Computed values

crystal & space group & case & functional & result \\
\hline
GaAsO3 & R3m & - & DFT-LDA & bulk modulus 111 GPa \\
NbOClBr2 & C2, no. 5 & - & r2SCAN+D3(BJ) & lowest optical phonon at the zone centre (negative if imaginary) 38.49 cm⁻¹ \\
GeTiO4 & Cmmm, no. 65 & - & DFT (PBEsol) & computed band gap 1.25 eV \\
SnMoS4 & Cm & on the lattice of SnMoSe4 & r2SCAN+rVV10 & lowest optical phonon at the zone centre (negative if imaginary) 65.21 cm⁻¹ \\
Ti & Fddd & - & TM & density of states within about 0.2 eV of the Fermi level 2.060 states/eV per atom; mean Fermi velocity 2.282 10⁵ m/s \\
In3GaSe2S2 & R3m, no. 160 & uniaxial [11-20] strain of +3%, laterally clamped & r2SCAN+D3(BJ) & mean distance to the nearest neighbour 2.544 Å; shortest distance from In to its first shell of neighbours 2.528 Å; longest distance from In to its first shell of neighbours 2.791 Å \\
Al2TeSe & R3m, no. 160 & - & MACE-MPA-0+D3(BJ) (machine-learned potential) & lowest optical phonon at the zone centre (negative if imaginary) 59.20 cm⁻¹ \\
KBeP & P-6m2, no. 187 & - & DFT-LDA & volume 19.5 Å³/atom \\